| crystal | symmetry | method | remark | enthalpy of mixing ΔH_mix from the I4/mmm end members LaPd₂Zn₂ and LaPd₂Hg₂ [meV/atom] |
|---|---|---|---|---|
| HgZnPd₂La | F222, orthorhombic | r2SCAN+SOC | doubtful: it includes the strain energy of another functional's geometry | 17.16 |